DFT results

At the r²SCAN+U level, rhombohedral NiIn2GeO6 [R3, no. 146] shows an energy above hull of 51 meV/atom and a density of 6.92 g/cm³.

At the r²SCAN+rVV10 level, orthorhombic CsK2PuCl5 [Immm, no. 71] shows a volume of 34.4 Å³ per atom.

According to r²SCAN, cubic lithium zinc antimonide has a mean Bader charge (Li) of 0.87 e, a mean Bader charge (Zn) of 0.31 e and a mean Bader charge (Sb) of -1.18 e.

At the r²SCAN+rVV10 level, monoclinic CsTl2SeF [P21/m, no. 11] shows an energy above hull of 55 meV/atom, a cohesive energy of 3.18 eV/atom, a density of 6.86 g/cm³ and a formation energy with spin-orbit coupling of -1.327 eV/atom.

At the HSE06 level, FrKI2 [R-3m] shows a calculated band gap of 4.65 eV.

At the r²SCAN level, monoclinic Ba3Gd2MoO9 [C2/c, no. 15] shows a mean spins with what they induce (Gd) of 7 μB.

According to r²SCAN, orthorhombic Ca12Cu5In [Immm, no. 71] has an energy of formation of -0.11 eV per atom.

At the r²SCAN level, cubic Nb6PdPt [Pm-3, no. 200] shows a states at the Fermi level of 1.06 per eV per atom.